Relaxed structures from a DFT study of the aqueous cleavage of the Si-Sb bond of Si(OH)3-SbH2 (a cluster model of antimony-doped silicon) by F⁻; 3 further explicit waters

They can include metastable forms and fragments. Learned potentials proposed many of the starting structures.

The reactants' complex (1 F, 11 H, 6 O, 1 Sb and 1 Si atoms, charge -1, singlet), relaxed in B3LYP-D4 in a continuum of water:
20
pbc="F F F"
O 1.314 0.836 1.744
Si 0.098 1.263 0.722
O -1.064 0.095 0.826
O 0.598 1.405 -0.835
Sb -0.633 3.62 1.501
F 0.151 -0.532 -2.421
O 2.496 -1.51 1.127
O -2.271 -0.571 -1.513
O 1.033 -2.473 -0.954
H 1.759 -0.038 1.565
H -1.598 -0.1 0.012
H 0.691 -1.733 -1.534
H -2.101 3.491 0.615
H -1.378 2.976 2.911
H 0.449 0.641 -1.477
H 1.961 -1.881 0.375
H -2.78 0.143 -1.925
H -1.386 -0.569 -1.977
H 0.237 -2.895 -0.596
H 2.426 -2.168 1.835

The products' complex (1 F, 11 H, 6 O, 1 Sb and 1 Si atoms, charge -1, singlet), relaxed in B3LYP-D4 in a continuum of water:
20
pbc="F F F"
O -1.543 -1.925 -0.075
Si -0.481 -1.487 -1.248
O 1.02 -2.105 -0.911
O -0.491 0.04 -1.64
Sb 1.578 0.924 1.742
F -0.903 -2.458 -2.489
O -2.399 0.041 1.6
O 1.787 1.287 -2.192
O -1.549 1.917 -0.17
H -1.129 1.206 -0.754
H 1.563 -1.581 -0.302
H 0.935 0.798 -1.987
H 2.606 0.499 3.055
H 0.648 -0.504 1.955
H -2.119 0.808 1.032
H -1.862 -1.223 0.549
H 2.617 0.125 0.627
H 2.304 1.209 -1.377
H -1.782 0.054 2.348
H -0.797 2.376 0.236

An intermediate (1 F, 11 H, 6 O, 1 Sb and 1 Si atoms, charge -1, singlet), relaxed in B3LYP-D4 in a continuum of water:
20
pbc="F F F"
O 2.83 -0.951 -0.195
Si 1.238 -0.536 0.058
O 0.051 -1.063 -0.998
O 0.788 0.266 1.454
Sb 0.919 -3.136 1.553
F 1.429 0.905 -0.781
O -0.602 2.747 -1.434
O -0.959 2.494 1.377
O -2.05 0.444 -2.006
H 3.082 -1.8 0.194
H -0.316 -1.929 -0.76
H 0.527 -0.325 2.177
H -0.04 -2.441 2.812
H -0.51 -3.598 0.694
H -1.221 2.025 -1.695
H 0.233 2.264 -1.294
H -0.357 1.725 1.457
H -0.927 2.7 0.417
H -2.79 0.326 -1.391
H -1.325 -0.115 -1.638

An intermediate (1 F, 11 H, 6 O, 1 Sb and 1 Si atoms, charge -1, singlet), relaxed in B3LYP-D4 in a continuum of water:
20
pbc="F F F"
O 0.329 -0.808 -2.735
Si -0.895 -0.365 -1.778
O -0.869 1.211 -1.392
O -1.026 -1.345 -0.495
Sb 1.987 0.419 1.396
F -2.189 -0.572 -2.73
O -1.176 1.901 1.21
O 2.822 -0.922 -1.792
O -2.476 -0.488 1.582
H 1.26 -0.853 -2.374
H -1.019 1.51 -0.458
H -1.574 -1.072 0.293
H 3.275 0.791 2.491
H 1.603 -1.005 2.299
H -1.363 2.808 1.5
H -0.252 1.697 1.515
H 2.754 -0.589 -0.858
H 3.115 -1.843 -1.7
H -2.204 -0.898 2.417
H -2.103 0.424 1.609

A reactant or product on its own (5 H, 3 O, 1 Sb and 1 Si atoms, singlet), relaxed in B3LYP-D4 in a continuum of water:
10
pbc="F F F"
O 0.815 0.222 -1.832
Si -0.165 0.022 -0.521
O -1.579 0.79 -0.883
O -0.522 -1.587 -0.462
Sb 0.919 0.973 1.632
H 1.217 1.092 -1.98
H -2.272 0.823 -0.206
H 0.156 -2.198 -0.134
H 1.815 -0.481 1.826
H -0.384 0.344 2.561
